| crystal | space group | case | theory | net spin moment of the cell [μB] | largest spin moment on one atom [μB] |
|---|---|---|---|---|---|
| SnSi9 | I-4 | neutral Sn vacancy, 40-atom cell | DFT-r2SCAN | 2 | 0.149 |